According to r2SCAN, an orthorhombic TaCoNi₂(201) slab (space group Pmmn, orthorhombic) has a surface energy σ of 2.72 J/m2.